Calculated properties

GGA-PBEsol predicts that BaCu2Ga (C2/m) (remark: doubtful) has a mean density of states in a window of roughly ±0.4 eV centred on EF of 0.598 states/eV per atom.

r²SCAN+SOC predicts that Nb9Fe2Ru (C2/m) has a mean density of states in a window of roughly ±0.4 eV centred on EF of 0.684 states/eV per atom.

HSE06 hybrid DFT predicts that CuGeSb (P213) (remark: doubtful) has a mean density of states in a window of roughly ±0.4 eV centred on EF of 0.363 states/eV per atom.

r2SCAN meta-GGA gives Pt2S2SeTe (P1) a mean density of states in a window of roughly ±0.4 eV centred on EF of 0.228 states/eV per atom.

r²SCAN+D3(BJ) predicts that HfV3S3Se5 (P3m1) (lattice fixed to that of HfSn3S3Se5) has a mean density of states in a window of roughly ±0.4 eV centred on EF of 0.637 states/eV per atom, a spin polarization around the Fermi energy of 77.56 % and a largest on-site spin moment of 1.544 μB.

r2SCAN meta-GGA gives YRh2Ga2C (Fmmm) a mean density of states in a window of roughly ±0.4 eV centred on EF of 0.558 states/eV per atom and a max. Γ phonon freq. (computed cell) of 835.6 cm-1.

HSE06 hybrid DFT predicts that Ge2Sn4SiC (Amm2) has a mean density of states in a window of roughly ±0.4 eV centred on EF of 0.130 states/eV per atom, a Voigt–Reuss–Hill shear modulus of 37.70 GPa, a Young's modulus E in the Hill approximation of 94.50 GPa, a max. Γ phonon freq. (computed cell) of 515.3 cm-1, a ν (Hill average) of 0.253 and a longitudinal wave velocity of the polycrystalline aggregate of 4.556 km/s.

HSE06 hybrid DFT predicts that Y2Ag3AuIn2 (P-4m2) has a mean density of states in a window of roughly ±0.4 eV centred on EF of 0.303 states/eV per atom, a max. Γ phonon freq. (computed cell) of 171.3 cm-1 and a mixing enthalpy with respect to Fm-3m YAg2In and Fm-3m YAu2In of -6.736 meV/atom.

GGA-PBEsol gives TiSi5Mo2Ru4 (I4/mmm) a mean density of states in a window of roughly ±0.4 eV centred on EF of 0.504 states/eV per atom, a max. Γ phonon freq. (computed cell) of 406.7 cm-1 and a mixing enthalpy with respect to P4/mmm Ti3MoRu2 and P4/mmm Si3MoRu2 of -70.68 meV/atom.

r2SCAN meta-GGA predicts that Pd2PtIn3 (P-3m1) has a mean density of states in a window of roughly ±0.4 eV centred on EF of 0.322 states/eV per atom, a max. Γ phonon freq. (computed cell) of 152.1 cm-1 and a mixing enthalpy with respect to Pm-3m PdIn and Pm-3m PtIn of -19.20 meV/atom.

HSE06 hybrid DFT predicts that CrV2ScN (P4/mmm) (remark: doubtful: the cells may be in different spin or electronic states, so their differences needn't come from the stated change) has a mean density of states in a window of roughly ±0.4 eV centred on EF of 0.609 states/eV per atom.

rev-vdW-DF2 gives Ge3Sn11 (R3m) a mean density of states in a window of roughly ±0.4 eV centred on EF of 0.138 states/eV per atom.